{"compound": "Ti7RhAl4C4", "space_group": "C2/m", "system": "close pair", "method": "r²SCAN", "mean density of states in a window of roughly ±0.4 eV centred on E_F [states/eV per atom]": 0.400, "pair interaction energy E_int (negative values indicate attraction) [eV]": -0.762}